Calculated properties

diamond-cubic Ge (Fd-3m), Cr on Ge's site, at the measured lattice, charge -1, spin 3/2, about C3v symmetry, nucleus: Ge with 4 Ge at 2.45 to 2.46 Å, 3.97 Å from the atom with the most spin, mean of 6 alike
functional: DD-PBE0 on HSE06 geometries
remark: may be spin-contaminated; sensitive to the k-mesh; the isotropic part lacks core polarization
a_iso(⁷³Ge): -2.89 MHz
⁷³Ge dipolar hyperfine constant T (A∥ = a_iso + 2T): 0.22 MHz

zinc-blende Si0.5Ge0.5, Tc at the Si position, an ordered alloy, charge 0, spin 1/2, about D2d symmetry, nucleus: Ge with 3 Si at 2.40 to 2.41 Å and 1 Tc at 2.42 Å, 2.42 Å from the atom with the most spin, mean of 4 alike
functional: HSE
remark: the isotropic part lacks core polarization
a_iso(⁷³Ge): 19.1 MHz
⁷³Ge dipolar hyperfine constant T (A∥ = a_iso + 2T): 1.62 MHz

rutile GeO2 (P42/mnm), Zn on Ge's site, charge -1, spin 1/2, about D2h symmetry, nucleus: Ge with 6 O at 1.87 to 1.91 Å, 5.74 Å from the atom with the most spin, mean of 2 alike
functional: PBEsol on HSE06 geometries
remark: not a gapped ground state in this method; the isotropic part lacks core polarization
a_iso(⁷³Ge): 0.61 MHz
⁷³Ge dipolar hyperfine constant T (A∥ = a_iso + 2T): -0.01 MHz